Computed values

| crystal | system | theory | remark | shortest bond length Si-O [Å] | longest bond length Si-O [Å] | bond length Si-N (to the adsorbate) [Å] |
|---|---|---|---|---|---|---|
| dried non-crystalline SiO₂ with strained, surface-exposed Si and free OH at an areal density of 1.4 nm⁻² | surface Si atom (bonded to 4 O, and to N of the adsorbate; 1.4 Å below the adsorbate-free surface's top heavy atom) beside intact adsorbed SiH2(NHtBu)2, coverage 0.69 per nm² | r2SCAN+rVV10 | one small patch, and a learned potential made the glass; the surface is metastable, as it has a lower form | 1.69 | 1.77 | 1.94 |